Computed values

crystal; space group; method; magnetization M [μ_B/atom]
NbNiB2; No. 62; DFT (r2SCAN); 0.00
Ca3Fe2Re2O12; P1; DFT (r2SCAN); 0.42